First-principles data

| compound | symmetry | case | theory | remark | result | measured |
|---|---|---|---|---|---|---|
| MoNbSe3Te | P3m1 | - | r2SCAN+rVV10 | - | density of states within about 0.2 eV of the Fermi level 0.532 states/eV per atom | - |
| WTa | Cmmm | - | LDA | - | density of states within about 0.2 eV of the Fermi level 0.661 states/eV per atom; mean Fermi velocity 7.113 10⁵ m/s | - |
| Sn2Au3Ni3 | Pm | lattice parameters set to Ni3Cu3Sn2 values | LDA | - | density of states within about 0.2 eV of the Fermi level 0.428 states/eV per atom | - |
| Co2RbAs2 | I4/mmm | - | MS2 | - | density of states within about 0.2 eV of the Fermi level 0.338 states/eV per atom | - |
| SnCd2MgO4 | P3m1 | lattice parameters set to MgCd2ZnO4 values | PBE | - | density of states within about 0.2 eV of the Fermi level 0.105 states/eV per atom | - |
| Ag | Fm-3m | at 2.5 GPa | PBE | - | density of states within about 0.2 eV of the Fermi level 0.269 states/eV per atom; mean Fermi velocity 14.05 10⁵ m/s; Drude plasma energy (mean over directions) 9.090 eV; resistivity times mean free path, ρλ (mean over directions) 8.535 10⁻¹⁶ Ω m² | Ag (Fm-3m) at ambient pressure: plasma energy = 9 eV (approximate, Drude plasma energy) |
| Sr2BiNbO6 | P4/mmm | - | TPSS | - | density of states within about 0.2 eV of the Fermi level 0.129 states/eV per atom | - |
| gupeiite (Fe3Si) | - | under 5 GPa | PBE | - | density of states within about 0.2 eV of the Fermi level 0.771 states/eV per atom; mean Fermi velocity 2.439 10⁵ m/s; spin polarisation near the Fermi level -4.31 %; largest spin moment on one atom 2.481 μB; Drude plasma energy (mean over directions) 3.922 eV; resistivity times mean free path, ρλ (mean over directions) 10.22 10⁻¹⁶ Ω m² | Fe3Si (Cu2MnAl type, Fm-3m) at ambient pressure: ordered moment = 2.15 μB (for Fe, Fe II site) |
| GaMn3N | Pm-3m | biaxially strained by +1.5% in the (001) plane | LDA | - | density of states within about 0.2 eV of the Fermi level 0.743 states/eV per atom; spin polarisation near the Fermi level -27.21 %; largest spin moment on one atom 1.024 μB | unstrained GaMn3N (cubic, Pm-3m): ordered moment = 2.34 μB (for Mn, 4.2 K) |
| TaRuCaSrO6 | F-43m | - | r2SCAN | - | density of states within about 0.2 eV of the Fermi level 0.281 states/eV per atom; spin polarisation near the Fermi level -99.58 %; largest spin moment on one atom 0.783 μB | - |
| TaLiSe3 | R-3c | - | PBEsol | doubtful | density of states within about 0.2 eV of the Fermi level 0.118 states/eV per atom | - |
| V2CO | P-6m2 | - | PBEsol | doubtful | density of states within about 0.2 eV of the Fermi level 0.140 states/eV per atom | - |
| Nb2CSi | R-3m | lattice parameters set to Mo2CSi values | r2SCAN | - | density of states within about 0.2 eV of the Fermi level 0.652 states/eV per atom; mean Fermi velocity 5.159 10⁵ m/s | - |
| ordered Ta0.5Nb0.5N | P-3m1 | biaxially strained by -1.2% in the (0001) plane | PBE | - | density of states within about 0.2 eV of the Fermi level 0.194 states/eV per atom; energy relative to the unstrained cell 7.411 meV/atom; mean in-plane stress, positive in tension -9.388 GPa | - |
| L12 Ir3Zr | - | biaxially strained by -0.5% in the (001) plane | PBE | - | density of states within about 0.2 eV of the Fermi level 0.702 states/eV per atom; mean Fermi velocity 5.034 10⁵ m/s; energy relative to the unstrained cell 1.015 meV/atom; mean in-plane stress, positive in tension -2.015 GPa | - |
| BVC2 | P3m1 | - | TPSS | - | density of states within about 0.2 eV of the Fermi level 0.324 states/eV per atom | - |
| Co3Pt2Fe3 | P-4m2 | biaxially strained by -0.5% in the (001) plane | PBE | - | density of states within about 0.2 eV of the Fermi level 0.968 states/eV per atom; spin polarisation near the Fermi level -59.44 %; largest spin moment on one atom 2.785 μB; energy relative to the unstrained cell 0.518 meV/atom; mean in-plane stress, positive in tension -1.145 GPa | - |
| GaFe3Mn3Ge | P4mm | biaxially strained by +0.75% in the (001) plane | PBEsol | - | density of states within about 0.2 eV of the Fermi level 0.733 states/eV per atom; spin polarisation near the Fermi level 25.56 %; largest spin moment on one atom 2.139 μB | - |
| W4Ti | Fmmm | - | PBEsol | - | density of states within about 0.2 eV of the Fermi level 0.681 states/eV per atom | - |
| ordered BiTe0.5Se0.5 | R-3m | - | PBE | - | density of states within about 0.2 eV of the Fermi level 0.523 states/eV per atom | - |
| In2NSb | P4/mmm | - | PBEsol | - | density of states within about 0.2 eV of the Fermi level 0.580 states/eV per atom; mean Fermi velocity 5.341 10⁵ m/s | - |
| CaTiCd4Sb4 | P2/m | - | rSCAN | - | density of states within about 0.2 eV of the Fermi level 0.132 states/eV per atom; spin polarisation near the Fermi level 65.46 %; largest spin moment on one atom 1.427 μB | - |
| ordered Sn0.5Ge0.5 | P6_3/mmc | under 4 GPa | PBE | - | density of states within about 0.2 eV of the Fermi level 0.531 states/eV per atom; enthalpy relative to the I-4m2 structure 48.01 meV/atom | - |
| WSSe | P3m1 | - | rev-vdW-DF2 | - | density of states within about 0.2 eV of the Fermi level 0.374 states/eV per atom; mean Fermi velocity 3.736 10⁵ m/s; shear modulus (Hill average) 29.74 GPa; Young's modulus (Hill average) 73.92 GPa; elastic constant C11 167.1 GPa; elastic constant C12 -0.24 GPa | - |